## (10-10) surface of AlN with one OH group bonded to each outermost aluminum and one hydrogen atom to each outermost nitrogen, band of the rock of CH3 bonded to Si (mixed with the antisymmetric Si-C stretch of CH3 bonded to Si; the lower in wavenumber of 2 such; 2 modes per cell) at the reacting site after the step O-H* + SiMe3(NMe2) → O-SiMe3* + HNMe2, supercell cross-section 0.9 nm²
GGA-PBEsol results
remark: not checked against measurements; the product may have lower forms; rough, from few k-points
infrared intensity (per cell, summed over both in-plane directions): 57 km/mol